Calculated properties

Pb substituting for Ga (next to 4 Bi) in InGa2SbBi2 [P3m1] (1 in 8) was studied in DFT-LDA, where its near-Fermi-level density of states (DOS, window half-width ≈ 0.4 eV) equals 0.149 states/eV per atom.
A neutral Si vacancy (site 3 of 3) in GeSi7 [R3] (32-atom cell) was studied in vdW-DF-C09, where its near-Fermi-level density of states (DOS, window half-width ≈ 0.4 eV) equals 0.182 states/eV per atom.
WGeSi [#8] was studied in GGA-PBEsol, where its near-Fermi-level density of states (DOS, window half-width ≈ 0.4 eV) equals 0.195 states/eV per atom.
Within PBE+D3(BJ), a neutral S vacancy (V_S) (site 2 of 3) in MoTaS3Se [#156] (24-atom supercell) is found to have a near-Fermi-level density of states (DOS, window half-width ≈ 0.4 eV) of 0.421 states/eV per atom.
Within r²SCAN+D3(BJ), Bi7Sb [R-3m] (far pair) (remark: doubtful) is found to have a near-Fermi-level density of states (DOS, window half-width ≈ 0.4 eV) of 0.129 states/eV per atom.
Within GGA-PBE, TiMo3CN3 [P3m1] is found to have a near-Fermi-level density of states (DOS, window half-width ≈ 0.4 eV) of 0.459 states/eV per atom.
Se replacing N (Se_N) in ZrHfCN [#160] (1/7 substitution) was studied in rSCAN, where its near-Fermi-level density of states (DOS, window half-width ≈ 0.4 eV) equals 0.245 states/eV per atom.
Sn replacing Sb (Sn_Sb) (7-fold site) in Mo3Sb7 [#229] (doped with 7.14% tin) was studied in GGA-PBEsol, where its near-Fermi-level density of states (DOS, window half-width ≈ 0.4 eV) equals 0.891 states/eV per atom.
Hg replacing Ga (Hg_Ga) in SnGaCu6 [#187] (1/6 substitution) was studied in r²SCAN, where its near-Fermi-level density of states (DOS, window half-width ≈ 0.4 eV) equals 0.272 states/eV per atom.
Within DFT-LDA, Ga replacing Si (Ga_Si) in Mo5B2Si [#69] (1/4 substitution) is found to have a near-Fermi-level density of states (DOS, window half-width ≈ 0.4 eV) of 0.603 states/eV per atom.
Within PBE+D3(BJ), a neutral Pt vacancy (V_Pt) (next to 3 S and 3 Te) in ordered PtS1.5Te0.5 [#156] (24-atom supercell) is found to have a near-Fermi-level density of states (DOS, window half-width ≈ 0.4 eV) of 0.291 states/eV per atom.
Al3N2P [#156] was studied in MS2, where its near-Fermi-level density of states (DOS, window half-width ≈ 0.4 eV) equals 0.035 states/eV per atom.
Within GGA-PBE, a neutral Ti vacancy (V_Ti) (next to 3 C and 3 N) in Ti2CN [#2] (32-atom supercell) is found to have a near-Fermi-level density of states (DOS, window half-width ≈ 0.4 eV) of 0.228 states/eV per atom.
Within GGA-PBEsol, F replacing H (F_H) in RhLi4H4 [#87] (1/16 substitution) is found to have a near-Fermi-level density of states (DOS, window half-width ≈ 0.4 eV) of 0.138 states/eV per atom.
Te replacing Br (Te_Br) in CuSr2O2Br2 [#139] (1/10 substitution) was studied in PBE+D3(BJ), where its near-Fermi-level density of states (DOS, window half-width ≈ 0.4 eV) equals 0.225 states/eV per atom.
MoVTi2Si8 [#21] was studied in r²SCAN, where its near-Fermi-level density of states (DOS, window half-width ≈ 0.4 eV) equals 0.336 states/eV per atom and its alloy formation enthalpy from the F222 parent compounds TiMoSi4 and TiVSi4 equals 0.313 meV/atom.
Within MS2, Sc3In2Ga3 [P-6m2] is found to have a near-Fermi-level density of states (DOS, window half-width ≈ 0.4 eV) of 0.722 states/eV per atom.
Bi substituting for Ge (next to 2 Ge, 4 Ni and 2 Pd) in PdNi3Ge2Si2 [Pm] (12.5% Bi) was studied in GGA-PBE, where its near-Fermi-level density of states (DOS, window half-width ≈ 0.4 eV) equals 0.345 states/eV per atom.
Within r²SCAN, neutral interstitial Si (Si_i) in ordered Zr3Co2Ge0.5Si2.5 [#8] (48-atom supercell) is found to have a near-Fermi-level density of states (DOS, window half-width ≈ 0.4 eV) of 0.654 states/eV per atom.
Within GGA-PBE, a neutral Lu vacancy (V_Lu) in NaCl-type LuS (32-atom supercell) is found to have a near-Fermi-level density of states (DOS, window half-width ≈ 0.4 eV) of 0.374 states/eV per atom.
MoTiSe2Te2 [P3m1] was studied in r²SCAN+D3(BJ), where its near-Fermi-level density of states (DOS, window half-width ≈ 0.4 eV) equals 0.310 states/eV per atom.
Within GGA-PBEsol, NbTa2C2Si [#107] is found to have a near-Fermi-level density of states (DOS, window half-width ≈ 0.4 eV) of 0.340 states/eV per atom.
InAg4Y [#216] was studied in DFT-LDA (remark: doubtful), where its near-Fermi-level density of states (DOS, window half-width ≈ 0.4 eV) equals 0.143 states/eV per atom.
Within DFT-LDA, ordered Ta0.75Nb0.25 [#225] is found to have a near-Fermi-level density of states (DOS, window half-width ≈ 0.4 eV) of 1.285 states/eV per atom.
Ta replacing Nb (Ta_Nb) in MoNbS4 [#187] (1/4 substitution) was studied in r²SCAN, where its near-Fermi-level density of states (DOS, window half-width ≈ 0.4 eV) equals 0.340 states/eV per atom.
Cl replacing Te (Cl_Te) in PbInTe2 [#166] (doped with 25% chlorine) was studied in DFT-LDA (remark: doubtful), where its near-Fermi-level density of states (DOS, window half-width ≈ 0.4 eV) equals 0.326 states/eV per atom.
Within DFT-LDA, NiCo2Fe3 [#123] is found to have a near-Fermi-level density of states (DOS, window half-width ≈ 0.4 eV) of 1.205 states/eV per atom, a spin polarization P close to the Fermi level of -57.70 % and a maximum local spin moment of 2.563 Bohr magnetons.
Within GGA-PBEsol, Sb replacing Si (Sb_Si) (6-fold site) in NiPdSi2 [#11] (1/16 substitution) is found to have a near-Fermi-level density of states (DOS, window half-width ≈ 0.4 eV) of 0.341 states/eV per atom.
Bi replacing Si (Bi_Si) in epsilon-FeSi-type NiSi (doped with 25% bismuth) was studied in GGA-PBEsol, where its near-Fermi-level density of states (DOS, window half-width ≈ 0.4 eV) equals 0.458 states/eV per atom.
Within r²SCAN, Sr2TiMoO6 [I4/m] is found to have a near-Fermi-level density of states (DOS, window half-width ≈ 0.4 eV) of 0.318 states/eV per atom.
Within revTPSS, a neutral Li interstitial in MgSiAs2 [R-3m] (52-atom cell) is found to have a near-Fermi-level density of states (DOS, window half-width ≈ 0.4 eV) of 0.357 states/eV per atom.
Within DFT-LDA, Si6Ge5Sn [#156] is found to have a near-Fermi-level density of states (DOS, window half-width ≈ 0.4 eV) of 0.075 states/eV per atom.